Computed values

| formula | case | theory | remark | isotropic hyperfine coupling constant of ¹⁷⁷Hf [MHz] | axial part (A∥ − A_iso)/2 of the ¹⁷⁷Hf hyperfine tensor [MHz] |
|---|---|---|---|---|---|
| m-hafnium(IV) oxide | osmium-for-hafnium substitution, charge 0, spin 1, about C1 symmetry, nucleus: Hf with 7 O at 2.04 to 2.29 Å, 3.35 Å from the atom with the most spin, mean of 2 alike | DFT-HSE06 | hardly checked against measurements for such a metal; the isotropic part lacks core polarization | 8.19 | 0.47 |